Computed values

DFT-r2SCAN predicts that a neutral Zr-on-Hf antisite (site 3 of 3) in Hf5ZrRu6 (space group Cmmm) (36-atom cell) has a mean outward relaxation of the nearest neighbours around the defect of 0.007 Å and a largest displacement magnitude among host-lattice atoms of 0.007 Å.
DFT-r2SCAN predicts that a neutral Ir vacancy in CaLaIr (space group Pnma) (24-atom cell) has a mean outward relaxation of the nearest neighbours around the defect of 0.094 Å and a largest displacement magnitude among host-lattice atoms of 0.237 Å.
DFT-r2SCAN predicts that a neutral missing La atom (V(La)) (site 1 of 3) in La5YIn6 (space group #12) (calculated in a cell of 24 atoms) (remark: doubtful: the result may have an error that comes from the set-up or the analysis) has a mean outward relaxation of the nearest neighbours around the defect of -0.209 Å.
DFT-r2SCAN predicts that a neutral missing Ga atom (V(Ga)) (next to 2 As and 2 P) in ordered GaP0.75As0.25 (space group #17) (calculated in a cell of 32 atoms) has a mean outward relaxation of the nearest neighbours around the defect of -0.088 Å and a largest displacement magnitude among host-lattice atoms of 0.188 Å.
DFT-r2SCAN gives a neutral missing P atom (V(P)) in YPd4P2 (space group #136) (calculated in a cell of 28 atoms) a mean outward relaxation of the nearest neighbours around the defect of 0.031 Å and a largest displacement magnitude among host-lattice atoms of 0.263 Å.
DFT-r2SCAN predicts that a neutral Ca vacancy (8-fold site) in Ca2PtGe2 (space group C2/m) (30-atom cell) has a mean outward relaxation of the nearest neighbours around the defect of 0.018 Å and a largest displacement magnitude among host-lattice atoms of 0.181 Å.
DFT-r2SCAN gives a neutral Ag vacancy (site 2 of 2) in Ag2TlBiCl6 (space group R3) (30-atom cell) a mean outward relaxation of the nearest neighbours around the defect of 0.183 Å and a largest displacement magnitude among host-lattice atoms of 0.222 Å.
DFT-r2SCAN gives a neutral Ru vacancy in LaRu2GeP (space group I4mm) (25-atom cell) a mean outward relaxation of the nearest neighbours around the defect of -0.135 Å and a largest displacement magnitude among host-lattice atoms of 0.236 Å.